Calculated properties

DFT-PBEsol predicts that tetragonal Pt3V2Zn in P4/mmm, No. 123 has a lowest optical phonon at the zone centre (negative if imaginary) of 67.03 cm⁻¹.

SOGGA predicts that a neutral Cu antisite on the Au site in cubic AuCu7 in Fm-3m, No. 225 (32-atom cell) has a density of states within about 0.4 eV of the Fermi level of 0.322 states/eV per atom.

DD-RSH-CAM predicts that a neutral Sc-site vacancy (site 4 of 4) in orthorhombic ordered Sc0.625In0.375N in Fmm2, No. 42 (32-atom cell) has a calculated gap between filled and empty levels of 0.000 eV, a net spin moment of the cell of 3 μB and a largest spin moment on one atom of 0.355 μB.

vdW-DF3-opt2 predicts that Zn substituting for Sn in cubic Cu5Sn in F-43m, No. 216 (1 in 4) (remark: doubtful: it includes the strain energy of another functional's geometry) has a substitution energy of 0.19 eV.

r2SCAN+SOC gives the (110) tetragonal GaGe2Sb surface in I-42d, No. 122 (4.2 Å film) an ionization energy of 4.82 eV.

DFT-PBEsol gives trigonal Cu2Pt3 in P-3m1, No. 164 a lowest optical phonon at the zone centre (negative if imaginary) of 40.04 cm⁻¹.

rVV10 predicts that an ultrathin sheet of triclinic BaF12V2 in P1, No. 1 (1 layer) has a formation energy of -3.10 eV per atom.

DFT (r2SCAN) predicts that RbMoBr6 in R-3m has a largest spin moment on one atom of 0.952 μB.